Computed values

RPBE on r2SCAN geometries run on WC (space group P-6m2), dissolved Bi, rich limits set by the pure elements or spontaneous vacancies, ignoring other compounds (remark: the same calculation in r2SCAN missed its lab check) finished: equilibrium activation energy for diffusion by the W vacancy mechanism, relative to its most stable site (W-rich limit) = 9.18 eV, equilibrium Ea for C-vacancy-assisted diffusion from the ground-state site, W-rich = 8.59 eV, equilibrium Ea for W-vacancy-assisted diffusion from the ground-state site, C-rich = 8.78 eV, equilibrium activation energy for diffusion by the C vacancy mechanism, relative to its most stable site (C-rich limit) = 9.81 eV
RPBE on r2SCAN geometries run on W2C (space group P-31m), dissolved Au, rich limits set by the pure elements or spontaneous vacancies, ignoring other compounds (remark: the same calculation in r2SCAN missed its lab check) finished: equilibrium activation energy for diffusion by the W vacancy mechanism, relative to its most stable site (W-rich limit) = 4.03 eV, equilibrium Ea for W-vacancy-assisted diffusion from the ground-state site, C-rich = 3.98 eV